First-principles data

Within HSE06 hybrid DFT, a complex of a Mg substitutional on Al and a Sc substitutional on Al (Mg_Al–Sc_Al) in wurtzite AlN (#186) (charge 0, spin 1/2, about Cs symmetry, nucleus: Al with 4 N at 1.87 to 1.90 Å, 1.9 Å from the atom with the most spin) (remark: the isotropic part lacks core polarization) is found to have an aluminum-27 A-tensor principal value closest to zero of -22.7 MHz, an intermediate-magnitude principal value of the ²⁷Al hyperfine tensor of -24.8 MHz and an aluminum-27 A-tensor principal value with the largest magnitude of -25.7 MHz. Within HSE06 hybrid DFT, C on O's site next to Zn on Al's site in alpha-Al2O3 (R-3c) (charge -1, spin 1, about C1 symmetry, nucleus: Al with 5 O at 1.86 to 1.99 Å and 1 C at 1.94 Å, 1.94 Å from the atom with the most spin) (remark: the isotropic part lacks core polarization) is found to have an aluminum-27 A-tensor principal value closest to zero of 23.5 MHz, an intermediate-magnitude principal value of the ²⁷Al hyperfine tensor of 24.7 MHz and an aluminum-27 A-tensor principal value with the largest magnitude of 39.7 MHz.